Computed values

With HSE06 + SOC, we obtain for electrons in BaYAgS3 [Cmcm] a maximum PF/τ at 300 K of 3.9 ×10¹⁰ W/(m K² s), a maximum PF/τ at 600 K of 11 ×10¹⁰ W/(m K² s) and a maximum PF/τ at 900 K of 20 ×10¹⁰ W/(m K² s). Calculations on p-type transport in 2H-molybdenum diselenide [P63/mmc, #194] with HSE06 + SOC yield a peak relaxation-time-normalized power factor at 300 K with S at least 100 μV K⁻¹ in absolute value of 4.3 ×10¹⁰ W/(m K² s) and a peak relaxation-time-normalized power factor at 600 K with S at least 100 μV K⁻¹ in absolute value of 21 ×10¹⁰ W/(m K² s).